Compound	System	Theory	Remark	Result
hydroxylated α-cristobalite SiO2(101) with 4.9 single silanols per nm²	etch step (*CH2)2(*O)SiF + HF(g) → (*CH2)(*O)SiF2 + *CH3 (HF breaking the Si-C back bond; CH2 in place of two of the site's O neighbours), lateral cell area of 1.63 nm²	HSE06-D3(BJ)//r2SCAN+rVV10	not checked against measurements	adsorption energy before reaction (negative if bound) -0.63 eV; reaction energy (from the separated reactants to the product) -0.84 eV
(2×1)-reconstructed Si(001) slab with the remaining surface sites capped by H atoms	reaction AlCl3(g) → AlCl2* + Cl* (dissociative adsorption) at the two atoms of one dimer (bare Si and bare Si), periodic cell with a 2.36 nm² cross section	HSE06-D3(BJ)//r2SCAN+rVV10 with a ωB97M-V cluster correction	not checked against measurements	adsorption energy before reaction (negative if bound) -2.39 eV; reaction energy (from the separated reactants to the product) -2.24 eV
H-covered Si(001)-2×1, with one Ge atom just under the site	reaction SiH4(g) + H* → SiH3* + H2(g) (exchange with a surface group; the molecule's Si atom gives one of its own H atoms to the leaving group, and takes the surface's) at a surface Si atom, 2.36 nm² cell	HSE06-D3(BJ)//r2SCAN+rVV10	not checked against measurements	adsorption energy before reaction (negative if bound) -0.30 eV; reaction energy (from the separated reactants to the separated products) -0.28 eV; reaction energy (from the separated reactants to the adsorbed products, before desorption) -0.32 eV; desorption energy of the gaseous product 0.05 eV
2×1-reconstructed clean Ge(001)	reaction SiHCl3(g) → SiCl3* + H* (dissociative adsorption) at neighbouring atoms of two dimers in one row (bare Ge and bare Ge), 2.56 nm² slab cell	RPBE//r2SCAN+rVV10	not checked against measurements	adsorption energy before reaction (negative if bound) 0.25 eV; reaction energy (from the separated reactants to the product) -0.58 eV